We ran rev-vdW-DF2 on adsorbed RuO₄ on clean TiN(100) (molecular adsorption, coverage 0.86 nm⁻²) (remark: partly dissociated, with a bond stretched by over 18%) and found that its d_min(O_ads-Ti_surf) is 1.75 Å.